DFT results

Formula & System & Theory & Remark & Result \\
\hline
amorphous phase of LaAlO₃ & reaction La-O + CH3OH → La-OCH3 + H-O of one molecule with one La-O bond, at one 2.37 Å bond picked for a low product, with the attacked La bonded to 6 O, and the leaving O to 4 La at angles of 96°, 115° and 138° to the bond, before the molecule comes & r2SCAN+rVV10 & a learned potential made the glass & atoms-in-molecules (AIM) charge on the La undergoing attack 2.11 e; Bader charge of the leaving oxygen -1.38 e \\
amorphous phase of La₂O₃ & reaction La-O + HBr → La-Br + H-O of one molecule with one La-O bond, representative La–O bond of 2.48 Å, attacked La 7-coordinated by O, leaving O bonded to 4 La at 93°, 98° and 103° to the bond, product state & r2SCAN+rVV10 & a learned potential made the glass; other bonds change too; the molecule falls apart with no barrier; the attacked bond doesn't fully break & atoms-in-molecules (AIM) charge on the La undergoing attack 2.03 e; Bader charge of the leaving oxygen -1.32 e; q_Bader(Br of the molecule) -0.72 e; Bader charge of the transferred hydrogen 0.56 e \\
amorphous La2Hf2O7 & reaction La-O + HCl → La-Cl + H-O of one molecule with one La-O bond, at one 2.55 Å bond picked as typical, with the attacked La bonded to 8 O, and the leaving O to 1 Hf and 3 La at angles of 101°, 111° and 115° to the bond, in the product & r2SCAN+rVV10 & a learned potential made the glass; other bonds change too; the molecule falls apart with no barrier; the attacked bond doesn't fully break & atoms-in-molecules (AIM) charge on the La undergoing attack 2.18 e; Bader charge of the leaving oxygen -1.37 e; q_Bader(Cl of the molecule) -0.77 e; Bader charge of the transferred hydrogen 0.61 e \\